{"formula": "SrZnIO6", "sg": "P312", "xc": "HSE06 hybrid DFT", "calculated band gap [eV]": 0.38}